First-principles data

1. CoPdTe4 in P2/m: LDA minimum distance from Co to its nearest neighbors 2.498 Å, maximum distance from Co to its first-shell neighbors 2.524 Å
2. K2CoI4 (potassium cobalt iodide) in P2_1/m, #11: PBEsol minimum distance from Co to its nearest neighbors 2.536 Å, maximum distance from Co to its first-shell neighbors 2.537 Å
3. CoTiNi2Ge4 (cobalt titanium nickel germanide) in Pm, #6: PBEsol minimum distance from Co to its nearest neighbors 2.339 Å, maximum distance from Co to its first-shell neighbors 2.979 Å
4. LaYCo4P4 (lanthanum yttrium cobalt phosphide) in C2/m, #12: PBE minimum distance from Co to its nearest neighbors 2.221 Å, maximum distance from Co to its first-shell neighbors 2.303 Å
5. Co6PdNi intermetallic in Pm, #6: PBEsol minimum distance from Co to its nearest neighbors 2.406 Å, maximum distance from Co to its first-shell neighbors 2.577 Å
6. CoO in R3m, -3% biaxial strain in the (0001) plane: PBEsol (remark: doubtful: the cell may not be fully relaxed) minimum distance from Co to its nearest neighbors 1.856 Å, maximum distance from Co to its first-shell neighbors 1.898 Å
7. Co3Cu2 intermetallic in C2/m, #12: PBEsol minimum distance from Co to its nearest neighbors 2.412 Å, maximum distance from Co to its first-shell neighbors 2.581 Å
8. Co3Ni2Si10 (cobalt nickel silicide) in C2/m, #12: LDA minimum distance from Co to its nearest neighbors 2.262 Å, maximum distance from Co to its first-shell neighbors 2.307 Å
9. Ti2TaCo3 intermetallic in Cm, #8: r2SCAN minimum distance from Co to its nearest neighbors 2.396 Å, maximum distance from Co to its first-shell neighbors 2.959 Å